Computed values

Ag₃CuCl₂Br₂ (R-3m), pressure: 1 GPa by HSE06 hybrid DFT → calculated VBM–CBM gap 1.8 eV
PbSiGe₂ (Cm), in the unit cell of SnSiGe₂ by DFT (PBEsol) → calculated VBM–CBM gap 0.0 eV
niobium tungsten molybdenum sulfide NbW₂MoS₈ (P3m1), pressure: 2 GPa by rVV10 → calculated VBM–CBM gap 0.0 eV
FeB-type TiB, under biaxial strain of +2% in the (001) plane by r2SCAN meta-GGA → calculated VBM–CBM gap 0.0 eV [measured: unstrained TiB (Pnma): band gap = 0 eV (a metal, no gap)]
ordered Zr₀.₅Ti₀.₅Se₂, 2D sheet by RPBE → calculated VBM–CBM gap 0.0 eV
GeBi₂Te₄, 2D sheet by revPBE → calculated VBM–CBM gap 0.3 eV
ilmenite-type CdSnO₃ by DFT (PBE) → calculated VBM–CBM gap 1.0 eV [measured: band gap = 3.07 eV (ilmenite)]
La2AgCuSi2 (P-6m2), +1.6% uniaxial strain along [0001] by PBE+D3 → calculated VBM–CBM gap 0.0 eV
PbCuPF (P4/mmm) by DFT-LDA → calculated VBM–CBM gap 0.0 eV
strontium titanium oxide SrTiO₃ (P4mm) by GW (G₀W₀@PBE) → calculated VBM–CBM gap 3.4 eV [measured: SrTiO3 (Pm-3m): band gap = 3.2 eV (bulk)]
HgCd₃S₃Se (P3m1), in the unit cell of HgZn₃S₃Se by WC → calculated VBM–CBM gap 0.8 eV
ordered ZnS₀.₅Se₀.₅ (P3m1), uniaxial strain ∥ [0001]: -2.25% by GW (G₀W₀@PBEsol) → calculated VBM–CBM gap 2.7 eV
Ba3Sn2O7 (I4/mmm) by HSE06 hybrid DFT → calculated VBM–CBM gap 3.2 eV
scandium indium aluminum nitride ScInAl₂N₄ (P2/m) by WC → calculated VBM–CBM gap 1.8 eV
hafnium tin selenide HfSn₃Se₈ (Cmmm), pressure: 1.5 GPa by SCAN → calculated VBM–CBM gap 0.0 eV
HgV2P4O14 (P-1), -1% biaxial strain in the (010) plane by AM05 → calculated VBM–CBM gap 0.0 eV
hafnium molybdenum nitride HfMo₂N₃ (C2/m), under biaxial strain of +2.4% in the (010) plane by r2SCAN meta-GGA → calculated VBM–CBM gap 0.0 eV
ordered Cd₀.₂₅Zn₀.₇₅Te (Cm), under biaxial strain of -2.25% in the (001) plane by DFT (PBEsol) → calculated VBM–CBM gap 1.0 eV
TiSSe (R3m) by optB88-vdW → calculated VBM–CBM gap 0.0 eV
scandium lead tantalum oxide ScPb₂TaO₆ (Amm2), uniaxial strain ∥ [001]: +1% by PBEsol0 → calculated VBM–CBM gap 4.5 eV
L10 FePd, nonmagnetic calculation by SCAN → calculated VBM–CBM gap 0.0 eV
Nb4AlC3 (P63/mmc) by revTPSS → calculated VBM–CBM gap 0.0 eV [measured: band gap = 0 eV (Ti4AlN3 type, metallic, no gap)]
CuBiTeSe (Pmc21), +3% biaxial strain in the (100) plane, other dimensions held by DFT (PBE) → calculated VBM–CBM gap 0.0 eV
VWSSe₃ (P3m1), in the unit cell of NbWSSe₃ by DFT-LDA → calculated VBM–CBM gap 0.0 eV